Task: estimate the r2SCAN result for BaTiO3 (P63/mmc).
Answer: density 5.270 g/cm³, mean distance to the nearest neighbour 2.154 Å, lattice constant a 5.788 Å, lattice constant c 5.065 Å and mean distance from the O site to its 2 nearest neighbours 1.968 Å
Experiment gives BaTiO3 (tetragonal, P4mm) a density of 6.02 g/cm³ (calculated from crystal structure).